an O vacancy near the interface of amorphous SiO2 on amorphous InGaZnO4 (model 2), 1.8 Å into the amorphous SiO2 from interface 2, at a site bonded to 1 In + 1 Si; HISS (remark: one site in one model; shallow levels aren't counted); equilibrium trap charge state with E_F at E_v of a-InGaZnO4: 2 e; q at E_F = E_CBM of amorphous InGaZnO4: 0.00 e
nitrogen substituting for oxygen near the interface of amorphous Al2O3 on amorphous InGaZnO4, 6.5 Å deep in a-InGaZnO4, measured from interface 1; HISS (remark: one site in one model; shallow levels aren't counted; includes a wider rearrangement of the stack); equilibrium trap charge state with E_F at E_v of a-InGaZnO4: 4 e; q at E_F = E_CBM of amorphous InGaZnO4: -1 e